Be2Si3CN4 (I-4m2), gap: G0W0
functional: r2SCAN with the gap of G0W0@r2SCAN, with independent particles
largest principal value of the long-wavelength refractive index n_∞: 2.08
oscillator energy in the single-oscillator model of refractive index dispersion: 11.3 eV